Simulation summary

intermetallic Ba₂AgAl (space group R3m, #160) / r2SCAN+rVV10 / bulk resistivity times mean free path along the axis where the product is largest: 41.6 ×10⁻¹⁶ Ω m² / spin polarization of the current: 28 %
UNaSiO₅ (space group C2/c, #15) / r2SCAN+U shifted to the HSE06 gap / refractive index at 589 nm in a direction 13° from the a axis: 1.80 / refractive index n along [010] at λ = 589 nm: 1.82 / RI at 589 nm (12° from the c axis): 1.90